Simulation summary

We ran PBEsol+DMFT on tetragonal YCr2SiP (No. 107) (remark: not the ground state) and found that its calculated band gap is 0.00 eV.
When hexagonal DyAu3Ga2 (No. 191) is calculated with MACE-MPA-0 (machine-learned potential), the Hill-averaged shear modulus G_H is 27.81 GPa, the Hill Young's modulus E_H is 75.69 GPa, the C11 is 117.0 GPa, the C12 is 65.48 GPa, the C13 is 74.37 GPa and the C33 is 170.0 GPa.
When EuMn2Sb2 (P-3m1) is calculated with PET-OMat-S (machine-learned potential) (remark: not the ground state), the ΔE_f is -0.24 eV/atom.
When tetragonal Ni5Li (No. 123) is calculated with DFT-HSE06, the ΔE_f is 0.02 eV/atom.
When trigonal B4P3Sb (No. 156) is calculated with MACE-MPA-0 (machine-learned potential), the cell volume per atom is 13.4 Å³ per atom.
When tetragonal LaLuV2O8 (No. 119) (+1% equibiaxial strain in (001)) is calculated with DD-r²SCANH, the calculated band gap is 5.59 eV.
When orthorhombic Mg3La3Sc3Cd2In (No. 44) is calculated with DFT-r2SCAN, the mean Cd–neighbor distance (8 nearest neighbors) is 3.258 angstrom.
We ran DFT-r2SCAN on rhombohedral NbIr3 (No. 166) and found that its density of states N(E) averaged over approximately E_F ± 0.4 eV is 0.392 states/eV per atom, its Hill-averaged shear modulus G_H is 224.5 GPa, its Hill Young's modulus E_H is 552.3 GPa, its C11 is 665.4 GPa, its C12 is 193.8 GPa and its C13 is 164.1 GPa.
When tetragonal ordered Hf0.75Zr0.25VGe (No. 107) is calculated with vdW-DF2, the ΔE_f is -0.42 eV/atom.
When tetragonal CsRbAgCl7 (No. 119) is calculated with DFT (LDA) (remark: doubtful: it includes the strain energy of another functional's geometry), the ΔE_f is -1.15 eV/atom.
When orthorhombic RbAg2F3 (No. 71) is calculated with r²SCAN-L (remark: doubtful: it includes the strain energy of another functional's geometry), the ΔE_f is -1.68 eV/atom.
When cubic Nb2CrRu (No. 225) is calculated with DFT-PBEsol, the ν_H is 0.330, the longitudinal sound speed in the polycrystalline material is 6.271 km s⁻¹, the speed of sound (shear waves, polycrystal) is 3.157 km s⁻¹ and the θ_D from elastic constants is 428.3 K.